compound; symmetry; case; functional; remark; result
Ag-Ni-Sn compound Ag₂NiSn; Pmn2₁; (100) face, thickness t = 9.1 Å; r²SCAN; -; electron work function 4.5 eV
Al2Ir; P4/mmm; Ni substituting for Ir, 1 in 8; SevenNet-l3i5 (machine-learned potential); -; substitutional energy 0.6 eV
SrPbTi₂O₆ (strontium lead titanium oxide); Amm2; neutral O self-interstitial (Oᵢ), supercell size: 30 atoms, reference: pure elements; GGA-PBE; doubtful: it includes the strain energy of another functional's geometry; formation energy E_f 1.9 eV
Pt-Ni compound PtNi₆; C2/m; (100) face, thickness t = 10.0 Å; GGA-PBEsol; -; surface energy γ 2.7 J/m^2
CSiO4; P321; -; GGA-PBEsol; doubtful: it includes the strain energy of another functional's geometry; formation energy from the elements -1.7 eV/atom
Zn-Pb compound ZnPb; Pm3̄m; -; WC; -; V/N 23 Å³/atom
YPb₂TaO₆ (yttrium lead tantalum oxide); Amm2; -; SevenNet-l3i5+D3(BJ) (machine-learned potential); -; V/N 16 Å³/atom
KF; -; (110) film, about 11 Å thick, with Na for the outermost K; HSE; -; VBM depth below vacuum 7.8 eV
ZrRuP; Pnma; -; SevenNet-0 (machine-learned potential); -; formation energy from the elements -1.1 eV/atom
Cd₃Hg₃S₃SeTe₂; P31m; -; HSEsol; doubtful: it includes the strain energy of another functional's geometry; mixing energy relative to CdHgSTe and CdHgSSe in the P3m1 structure 0.495 meV per atom
Al₅AsGaP₅; Cm; -; GGA-PBE; -; "density of electronic states g(E) within roughly 0.4 eV on either side of the Fermi level 0.226 states/eV per atom; mixing energy relative to GaAl₅As₆ and GaAl₅P₆ in the C2/m structure 6.361 meV per atom"
NiIrGe; P4/nmm; -; GGA-PBEsol; -; density of electronic states g(E) within roughly 0.2 eV on either side of the Fermi level 0.889 states/eV per atom